Calculated properties

Task: estimate the PET-OMAD-S (machine-learned potential) result for a (11-20) slab of NaBiS$_{2}$ (space group R-3m, No. 166) (t$_{film}$ = 16.3 Å).
Answer: E$_{surf}$ 0.5 J/m^2

Task: estimate the DFT (PBE) result for a (100) slab of ordered NaCl$_{0.6}$I$_{0.4}$ (space group C2/m, No. 12) (t$_{film}$ = 18.4 Å).
Answer: avg. NN distance r$_{NN}$ 2.825 Å, height difference between the highest and lowest nuclei in the film 18.42 Å and shortest nearest-neighbor distance 2.603 Å